At the transition-state theory on PBEsol level, a single Zn adatom on α-quartz SiO2(0001) with 9.7 geminal silanols per nm² (remark: the same calculation in r2SCAN+rVV10 missed its lab check on barriers; the adatom is only metastable, as it can react with the surface; the search for paths was incomplete; a saddle lies slightly off the traced path; the prefactor is assumed, and may be tenfold off; only a scale, as the barrier is under 3 kT) shows a hopping rate per path in the easiest direction at 25 °C of 2.5e+12 s⁻¹, a hopping rate per path in the easiest direction at 100 °C of 3.8e+12 s⁻¹, a hopping rate per path in the easiest direction at 250 °C of 6.5e+12 s⁻¹ and a hopping rate per path in the easiest direction at 400 °C of 9.4e+12 s⁻¹.
At the LAK on r2SCAN geometries level, an O atom (bonded to 4 Zn; 2.95 Å from the defect) at an O vacancy holding one H (charge +1; as H on metal; the missing O was bonded to 1 In and 3 Zn; nearest metals Zn at 1.7 Å, Zn at 2.2 Å, In at 2.2 Å, Zn at 2.5 Å and Zn at 3.2 Å) in amorphous In-Zn oxide (In:Zn = 1:3) (remark: such values missed their lab check; a learned potential made the glass) shows an electric quadrupole coupling constant C_Q of the O-17 nucleus of 1.25 MHz.
At the r2SCAN ΔSCF on HSE06 geometries level, a Si atom (bonded to 4 Si at 2.35 Å; 2.7 Å from the defect's centre; 7.1 Å into the Si from the Si/SiO2 interface at the channel's lower face) at interstitial H (charge -1; 7.4 Å into the Si from the Si/SiO2 interface at the channel's lower face) in a stack of ZrO2/SiO2/(001) Si heterostructure (remark: atoms' shifts narrowly missed their lab check; one small model of the interface; the frozen core made Si's shifts 12% too large in test molecules) shows a Si 2p core-level shift relative to the same atom in the defect-free structure of -0.46 eV.
At the transition-state theory on r2SCAN+rVV10 level, the reaction Si-N + HCl → Si-Cl + H-N of one molecule with one Si-N bond in amorphous-phase Si2N2O (at one Si–N bond (1.73 Å) chosen for its low-lying transition state, where the attacked Si has 1 O and 3 N neighbors and the leaving N has 3 Si, at 93° and 156° to the bond) (remark: not checked against measurements; a learned potential made the glass; may be several orders of magnitude too high; rough, as the saddle's unstable mode wasn't resolved; the attacked bond doesn't fully break; a higher saddle may lie on the way; no tunnelling or back reaction) shows a log10 of the first-order rate constant in s⁻¹ at 25 °C for a molecule adjacent to the bond of 1.2 and a base-10 logarithm of the per-bond reaction rate in s⁻¹ under equilibrium with the gas phase (p = 1 bar, T = 25 °C) of -11.8.
According to r2SCAN ΔSCF on HSE06 geometries, an O atom (bonded to 3 Zr at 1.99 to 2.24 Å; 2.4 Å from the defect's centre; 0.7 Å into the amorphous ZrO2 from the interface) at an O vacancy (charge -1; spin moment 1 μB; 1.9 Å into the amorphous ZrO2 from the interface) in a stack of amorphous ZrO2 on amorphous Al2O3 (remark: atoms' shifts narrowly missed their lab check; one small model of the interface; the mean of any spin-split line) has an O 1s XPS peak shift toward higher binding energy from the average position inside the amorphous ZrO2 before the defect is introduced of -0.13 eV.
According to HISS, Sc on Ga's site next to interstitial F in wurtzite GaN (P63mc) (net spin 1 μB at charge 0 and 0 μB at charge -1) (remark: one charge is never the lowest (negative U); such values missed their lab check) has a vertical luminescence energy for conduction-band electron capture, initial defect charge 0 of 1.01 eV and a vertical photoionization energy for hole emission from charge state 0 of 3.04 eV.
At the RPBE level, substitutional chlorine on the selenium site paired with a vacancy on the selenium sublattice in 2H-WSe2 (2H phase, experimental lattice constants, charge state +1, C_3v symmetry) shows an average distance between the defect Cl atom and 3 neighboring W atoms of 2.437 angstrom.
At the r2SCAN+rVV10 level, a surface Al atom (bonded to 3 O, and to C and Co of the adsorbate; 0.5 Å above the adsorbate-free surface's top heavy atom) beside intact adsorbed dicobalt hexacarbonyl tert-butylacetylene on clean α-Al2O3(0001) surface (θ = 0.73 nm⁻²) (remark: a bond of the surface opens) shows a minimum Al–O bond length of 1.70 angstrom, a distance from Al to its farthest bonded O neighbor of 1.85 angstrom, an aluminum–carbon bond distance to the adsorbate of 2.16 angstrom and an aluminum–cobalt bond distance to the adsorbate of 2.68 angstrom.
At the LC-ωPBE level, Si dangling-bond defect of the N_2O≡Si type near the interface of Si2N2O on Si(001) (3.4 Å into the amorphous Si2N2O from interface 2, total charge 0, reaction: Si• + HF → Si-F + H) (remark: one path at one site in one model; the released atom ends up bonded, not free; an end point may not be fully relaxed; the path dips below its start; the reactants have a lower arrangement; not checked against measurements) shows a relative energy of the initial state (zero: separated neutral dangling bond and HF gas molecule) of 0.32 eV.
According to HSE06 on r2SCAN+rVV10 geometries, ZnS in the NaCl (B1) structure containing 41.7% cadmium on the metal sites (fully relaxed, single Zn28Cd20S48 SQS) (remark: this method missed its lab check) has a calculated Eg (counting any defect levels) of 2.07 eV.
According to RPBE//r2SCAN+rVV10, the etch step (*N)2(*NH)SiF + H2O(g) → (*N)2SiF(OH)···*NH2 (H2O adding across the Si-N back bond (to *NH)) on amorphous Si3N4 with 4.3 F and 4.3 NH per nm² (at the Si that starts bonded to F at 1.59, N at 1.69, N at 1.80 and N at 1.84 Å, 1.16 nm² cell) (remark: r2SCAN+rVV10 missed its lab check on barriers; its edge-sharing tetrahedra may be unusually reactive; one patch of a glass that a learned potential made; one site of one small amorphous model; the surface is metastable, as it has a lower form) has an activation energy from the adsorbed state of 2.02 eV and an energy of the transition state with respect to the infinitely separated reactants of 1.83 eV.
At the r2SCAN level, an O atom (bonded to 2 Ga and 1 Zn; 3.08 Å from the defect) at an O vacancy holding one H (charge -1; as H on metal; the missing O was bonded to 1 In, 2 Ga and 1 Zn; nearest metals Ga at 1.6 Å, Ga at 1.8 Å, Zn at 2.5 Å, In at 2.8 Å and Ga at 3.3 Å) in amorphous In-Ga-Zn oxide (In:Ga:Zn = 2:3:1) (remark: such values missed their lab check; a learned potential made the glass; metals trap two of the electrons, and in HSE06 such forms are almost never as stable as charge +1) shows an electric quadrupole coupling constant C_Q of the O-17 nucleus of 5.01 MHz and an asymmetry parameter of the nuclear quadrupole interaction of 0.56.
At the harmonic transition-state theory on rev-vdW-DF2 level, the reaction Co(EtCp)2* → Co(EtCp)* + (EtCp)* on Co(0001) (remark: this method missed its lab check on barriers; the path may rise further; only an estimate, as no saddle converged) shows a log10 of the forward rate coefficient in s⁻¹ at 200 °C of -1.0, a log10 of the forward rate coefficient in s⁻¹ at 300 °C of 1.4, a log10 of the forward rate coefficient in s⁻¹ at 400 °C of 3.0, a 300 °C reverse rate constant per site at unit coverages, log10(k/s⁻¹) of -11.2 and a log10 of the reactive sticking probability at 300 °C of -2.2.
According to harmonic transition-state theory on r2SCAN+rVV10//rev-vdW-DF2, the reaction N2H4* → 2 NH2* on Ru(10-15) precovered with 1.8 (Cp) per nm² (1.69 nm² cell) (remark: the same calculation in rev-vdW-DF2 missed its lab check on clean surfaces' barriers) has a log10 of the forward rate coefficient in s⁻¹ at 200 °C of 10.6, a log10 of the forward rate coefficient in s⁻¹ at 300 °C of 11.1, a log10 of the forward rate coefficient in s⁻¹ at 400 °C of 11.5 and a 300 °C reverse rate constant per site at unit coverages, log10(k/s⁻¹) of -11.8.
At the r2SCAN level, diffusion of the interstitial H along the coincidence interface of RhAl(110) with O-terminated α-quartz SiO2(0001) (matched at 10:6 surface cells, rotated by 0°, SiO2 strained by 0.9% and -1.1%) (remark: this method missed its lab check; an idealized interface; metastable, as the host can rebuild around the defect) shows an Em along [001] of 1.01 eV, an Em along [1-10] of 1.00 eV, a minimum migration barrier over directions, relative to the bulk value of 0.65 eV and a migration barrier in the easiest direction minus the bulk's, plus the segregation energy of -1.41 eV.
At the r2SCAN+rVV10 level, the (11-20) surface of α (corundum, R-3c) Ga2O3 (with H2O at Δμ = -1.5 eV (relative to the free molecule, 0 K), most stable termination located) (remark: not checked against measurements) shows an areal density of H2O of 5.2 H2O per nm².
At the r2SCAN+rVV10 level, CF2 on unpassivated NiO(100) (non-dissociative adsorption, θ = 0.73 nm⁻²) (remark: no Hubbard U) shows a surface deformation energy of 0.77 eV, an adsorbate contribution to the deformation energy of 0.36 eV, an interaction energy between the deformed adsorbate and the deformed surface of -2.97 eV, a dispersion component of the adsorption energy from the nonlocal correlation functional of -0.22 eV, a ΔE_ZPE on adsorption of 0.09 eV and a highest adsorbate harmonic frequency of 1015 cm⁻¹.
At the HSE06 + transition-state theory with a kT/h prefactor level, an As dangling bond (backed by one As, one Ga and one In) near the interface of Al2O3 on As-terminated In0.5Ga0.5As(001) (1.3 Å into the In0.5Ga0.5As from interface 1, the upper As-terminated (001) face of In0.5Ga0.5As against Al2O3, total charge 0, reaction: As-H + NH3 → As-NH2 + H2) (remark: one path at one site in one model; may include a change elsewhere in the stack; not checked against measurements) shows a base-10 logarithm of the zero-point-corrected forward rate in s⁻¹ at 125 °C of -13.8, a base-10 logarithm of the zero-point-corrected forward rate in s⁻¹ at 400 °C of -2.7, a log10 kr (s⁻¹, ZPE-corrected, T = 125 °C) of -1.1 and a log10 kr (s⁻¹, ZPE-corrected, T = 400 °C) of 4.8.
At the LAK with a full core hole on r2SCAN geometries level, an O atom (neighbours Ga at 1.89 Å (which has 4 O), In at 2.11 Å (5 O), Ga at 2.16 Å (5 O), In at 2.21 Å (6 O)) in amorphous In-Ga-Zn oxide (In:Ga:Zn = 1:4:1) (defect-free, quenched sample 2, 1 eV broadening, energy scale calibrated to ZnO's measured peak) (remark: such values missed their lab check; a learned potential made the glass) shows a photon energy at which the O K-edge absorption cross section first reaches 0.25 Mb of 532.31 eV, an O K-edge absorption centroid position in the 528–548 eV window of 538.73 eV, a position of the 1st of 4 absorption peaks at the O K edge of 534.6 eV, a position of the 2nd of 4 oxygen K-edge absorption peaks of 537.1 eV, an O K-edge XANES peak position (peak 3 of 4) of 540.5 eV and an O K-edge XANES peak energy (peak 4 of 4) of 546.7 eV.
At the HSE06 ΔSCF on r2SCAN geometries level, a hydroxyl's O at interstitial H (charge +1) in amorphous GaZnO_x (Ga/Zn = 2/1) (remark: a learned potential made the glass; without the cell's charged background, about 0.2 eV higher per unit of positive charge; some sites include a lasting rearrangement of the glass) shows a mean shift in O 1s core-electron binding energy (ΔCEBE) across 32 sites, measured from the oxygen average in the defect-free film of 1.29 eV, a minimum ΔEB(O 1s) over 32 sites, referenced to the mean for O in the defect-free film of 0.38 eV, an O 1s binding energy minus its mean over O atoms in the defect-free film, highest of 32 sites of 2.45 eV, an average O 1s chemical shift for oxygen bonded to 2 Ga (12 sites, relative to the mean oxygen binding energy in the defect-free film) of 1.33 eV, an average O 1s binding energy of the 10 sites bonded to 1 Ga and 1 Zn minus the average for O in the defect-free film of 1.02 eV and an average O 1s binding energy of the 8 sites bonded to 1 Ga and 2 Zn minus the average for O in the defect-free film of 1.66 eV.
According to RPBE on r2SCAN geometries, Ti-for-Nb substitution in amorphous Ni60Nb40 (arithmetic mean over sites) (remark: the same calculation in r2SCAN missed its lab check; a learned potential made the glass; only 2 sites gave a value; sites were chosen for an easy hop of the host's atom) has a vacancy-hop activation energy relative to Nb self-diffusion (migration barrier difference minus binding energy) of -0.27 eV.
At the ωB97M-V//r2SCAN+rVV10 level, the reaction Hf(CF3COO)* + 3 Cl* → Hf vacancy + HfCl3(CF3COO)(g) at a top Hf atom (originally bonded to 4 O and 3 Cl) on chlorinated monoclinic HfO2(-111), with 9.2 Cl per nm² (1.31 nm² cell) (remark: not checked against measurements; includes the strain of a crowded layer; may include a rearrangement of the surface) shows an energy to desorb the etch product of 2.67 eV.
According to LAK on r2SCAN geometries, an O atom (bonded to 2 In, 1 Ga and 1 Zn; 2.77 Å from the defect) at an O vacancy with one H 2.0 Å away (charge -1; as H on metal; the missing O was bonded to 3 In and 1 Ga; the metals nearest to the vacant site are Ga at 1.8 Å, In at 1.8 Å, In at 2.2 Å, In at 2.4 Å and Ga at 3.8 Å) in amorphous multicomponent oxide with In, Ga and Zn cations in a mole ratio of 3:2:1 (remark: such values missed their lab check; a learned potential made the glass; it may ionize in a larger cell; metals trap two of the electrons, and in HSE06 such forms are almost never as stable as charge +1) has an electric quadrupole coupling constant C_Q of the O-17 nucleus of -2.38 MHz.
According to HSE06 ΔSCF on r2SCAN geometries, a Zn atom (neighbours O at 1.89, 2.00 and 2.00 Å; H at 1.66 Å; nearest metal Zn at 2.79 Å; 1.66 Å from the defect) at two interstitial H from a split H2 (charge 0; as one H on metal and a hydroxyl; the metals nearest to either H are Zn at 1.7 Å, Zn at 1.7 Å, Zn at 2.3 Å, Ga at 2.4 Å and Ga at 2.6 Å) in low-density amorphous structure of InGaZnO4 at 5.53 grams per cubic centimetre (remark: not checked against measurements; a learned potential made the glass) has a ΔBE(Zn 2p) relative to the Zn mean in the defect-free film of -0.09 eV.